Simulation summary

Compound; Space group; System; measured; Theory; Remark; Result
Sc2B2O4SeS; Cm; -; -; r²SCAN; -; "frequency of the lowest Γ-point optical mode (negative values denote imaginary frequencies) 92.12 cm⁻¹; relative permittivity ε_r (electronic contribution, averaged over directions) 4.628; directionally averaged long-wavelength refractive index 2.151"
HfSnO; P3m1, #156; -; -; vdW-DF3-opt2; -; "D(E) averaged from about 0.2 eV below to about 0.2 eV above E_F 0.290 states/eV per atom; avg. Fermi velocity v_F 7.099 10⁵ m/s"
C49 titanium disilicide; Cmcm, #63; +2% biaxial strain parallel to (100), zero out-of-plane strain; unstrained TiSi2 (C49, Cmcm): band gap = 0 eV (metallic, no gap); GGA-PBEsol; -; calculated electronic band gap 0.00 eV
Al2GeTe; I-42d, #122; -; -; PET-MAD-S 1.6 (machine-learned potential); without LO-TO splitting; maximum zone-center phonon frequency (no LO-TO splitting) 393 cm⁻¹
Rb3K2AgBi2; R-3m, #166; -; -; PET-OMAD-S+D3(BJ) (machine-learned potential); -; bulk modulus K 17 GPa
MgBe2As2; P-3m1; -; -; PET-OMAD-S (machine-learned potential); -; "c44 27.69 GPa; polycrystalline Poisson's ratio ν (Hill average) 0.281; polycrystalline P-wave velocity 5.686 km s⁻¹; transverse sound velocity v_t of the polycrystalline aggregate 3.140 km s⁻¹; Debye temperature derived from elastic moduli 415.8 K"
CaScS2; P6_3/mmc, #194; at the lattice parameters of CaYS2; -; r²SCAN; -; D(E) averaged from about 0.2 eV below to about 0.2 eV above E_F 0.502 states/eV per atom
B3N2P; Imm2, #44; -; -; r²SCAN; -; volume per atom 7.7 Å³/atom
Co4PtAl5; P4/mmm, #123; -; -; HSE; -; volume per atom 11.8 Å³/atom
BaMgAs2; P-6m2, #187; -; -; HSE; doubtful: it includes the strain energy of another functional's geometry; ΔE_f -0.84 eV atom⁻¹
MgV2O6 (magnesium metavanadate); C2/m, #12; -1.6% biaxial strain parallel to (001); -; GGA-PBEsol; doubtful: this method may have relaxed the cell to another structure than the given one; "E(ε) − E(0) 0.992 meV per atom; half-trace of the in-plane stress tensor (compression negative) -0.755 GPa"
Ti2S2SeTe; P3m1, #156; -; -; r2SCAN+rVV10; -; "ρ 4.587 g/cm³; nearest-neighbor distance averaged over all atoms 2.496 Å; lattice parameter a 3.529 Å; lattice parameter c 12.30 Å; mean distance between the titanium site and the 6 closest atoms 2.542 Å"
ZrGaAl2; I4/mmm; at 15 GPa; -; HSE; -; calculated electronic band gap 0.00 eV
InGaAl2O6; R-3, #148; uniaxial [0001] strain of +0.5%; -; r²SCAN; -; "E(ε) − E(0) 0.227 meV per atom; uniaxial stress σ (positive in tension) 1.378 GPa"
KAlSiO4; I-4, #82; +2.4% biaxial strain parallel to (110); -; MACE-MPA-0 (machine-learned potential); -; "E(ε) − E(0) 5.804 meV per atom; half-trace of the in-plane stress tensor (compression negative) 2.392 GPa"
Ag5BrI4; I4/mmm, #139; -; -; DSH+SOC; -; calculated direct gap E_g,dir 3.393 eV